C dangling bond (backed by three Si, a C adatom over a second-layer C) with P in place of the C near the interface of SiO2 on the polar faces of 4H-SiC, depth 0.4 Å in a-SiO2 from interface 1, on Si-face 4H-SiC (0001) | HSE (remark: one site in one model; one charge is only metastable; this method missed its lab check) | Fermi level above the 4H-SiC VBM at which charge states 0 and -1 have equal formation energy: 3.62 eV | Fermi level above the 4H-SiC VBM at which charge states -1 and -2 have equal formation energy: 3.74 eV